La2Ir2I [#187]; PBEsol; bulk resistivity at room temperature 130.5 micro-ohm cm